compound & space group & method & remark & result \\
\hline
zinc gallium oxide & No. 74 & GW (G0W0@r2SCAN) & - & calculated minimum direct band gap 3.95 eV; quasiparticle residue at the top of the valence band 0.78; quasiparticle residue at the bottom of the conduction band 0.84; calculated fundamental gap including spin–orbit effects 3.95 eV; calculated minimum vertical band gap in the presence of SOC 3.95 eV \\
KLuBeF$_{6}$ & No. 11 & HSE06 & - & calculated minimum direct band gap 9.97 eV; calculated fundamental gap including spin–orbit effects 9.79 eV; calculated minimum vertical band gap in the presence of SOC 9.94 eV \\
CaAlIO$_{6}$ & No. 163 & HSE06 & - & calculated minimum direct band gap 5.16 eV; calculated fundamental gap including spin–orbit effects 5.07 eV; calculated minimum vertical band gap in the presence of SOC 5.16 eV \\
BaCuGaF$_{6}$ & No. 5 & HSE06 & - & calculated minimum direct band gap 3.52 eV; calculated fundamental gap including spin–orbit effects 3.36 eV \\
C$_{8}$H$_{8}$Cl$_{4}$N$_{4}$Zn & No. 63 & HSE06 & - & calculated minimum direct band gap 4.07 eV; calculated fundamental gap including spin–orbit effects 4.00 eV \\
Zn$_{2}$SnSiP$_{4}$ & No. 82 & HSE06 & - & calculated minimum direct band gap 2.17 eV; calculated fundamental gap including spin–orbit effects 1.92 eV; calculated minimum vertical band gap in the presence of SOC 2.14 eV \\
PbCdOS & P63mc & HSE06 & - & calculated minimum direct band gap 2.84 eV; calculated fundamental gap including spin–orbit effects 2.48 eV; calculated minimum vertical band gap in the presence of SOC 2.67 eV \\
BaSmCl$_{5}$ & No. 15 & HSE06 & 4f levels left out & calculated minimum direct band gap 5.39 eV \\
CuP$_{3}$O$_{9}$ & No. 9 & HSE06 & - & calculated minimum direct band gap 2.43 eV \\
CuCdSnO$_{4}$ & No. 74 & r2SCAN+U & - & calculated minimum direct band gap 1.51 eV; calculated fundamental gap including spin–orbit effects 1.51 eV \\
K$_{2}$NpTiO$_{6}$ & No. 225 & HSE06 & - & calculated minimum direct band gap 3.26 eV \\
LiNbO3-type FeScO$_{3}$ & - & GW (G0W0@r2SCAN) & - & calculated minimum direct band gap 3.28 eV; calculated fundamental gap including spin–orbit effects 3.22 eV; quasiparticle residue at the top of the valence band 0.72; quasiparticle residue at the bottom of the conduction band 0.63 \\